First-principles data

When N_O in low-density a-InGaZnO4 (4.75 g/cm³) (O site with Ga–O = 1.80 Å and Zn–O = 1.91, 2.10 Å before defect formation) is calculated with HSE (remark: a learned potential made the glass; not checked against measurements, and a related check on crystals missed; a single hole may be bound too weakly; one site in one model), the (+1/0) CTL below the CBM is 1.43 eV, the (0/−1) CTL below the CBM is 0.54 eV, the (+1/0) CTL above the VBM is 1.27 eV and the (0/−1) CTL above the VBM is 2.17 eV.